formula  space group  theory  result
V2Eu2CaO8  R-3m  r2SCAN  VB1–VB2 splitting in the spin channel of the VBM 0.00 eV
Ag2CaSrI6  R-3  r2SCAN+rVV10  Ag 4d orbital occupancy per atom 9.9; barycentre of the filled part of the Ag 4d band referenced to the valence band edge Ev -2.39 eV; I 5p orbital occupancy per atom 5.7; barycentre of the filled part of the I 5p band referenced to the valence band edge Ev -1.50 eV
BaMg3P4O14  P2_1/c  r2SCAN  electron band mass 0.51 m0
Nb3IrS8  C2/c  r2SCAN+rVV10  computed bandgap energy 0.0 eV
In2Pd2Mg3  R-3m  r2SCAN  heat of formation -0.5 eV atom⁻¹
CaFeGe2  P21/m  r2SCAN  total magnetic moment per atom 0.0 μB per atom
V2NbSi6  C222  r2SCAN  worst-axis resistivity scaling figure of merit ρ0 × λ 20.3 ×10⁻¹⁶ Ω m²
SrZr3O4F6  Fm-3m  HSE06  computed bandgap energy 6.4 eV
Na3Y3TcO8  R-3m  r2SCAN shifted to the HSE06 gap  energy at which direct absorption first reaches 1 per micrometre 3.77 eV; computed absorption onset energy minus bandgap 0.29 eV; energy at which direct absorption first reaches 10 per micrometre 3.91 eV; α_dir(589 nm) 0.00 per μm; ideal PCE at 0.5 μm absorber thickness (direct transitions only) 0.3 %
CePb2Cs3Se6  C2/m  r2SCAN+rVV10  Ce 4f orbital occupancy per atom 1.0; occupied Ce 4f band center relative to the Fermi level -0.75 eV; Se 4p orbital occupancy per atom 4.7; occupied Se 4p band center relative to the Fermi level -1.46 eV
Ag2OF  Imma  r2SCAN  electric field gradient Vzz at O 5.81 ×10²¹ V/m²; ηQ(O) 0.94; magnitude of the O quadrupole coupling constant 3.59 MHz; highest ν_NQR(O) 0.961 MHz; electric field gradient Vzz at F 6.04 ×10²¹ V/m²; ηQ(F) 0.92
Sr2MnPdO6  R-3m  HSE06  computed min. direct gap 2.03 eV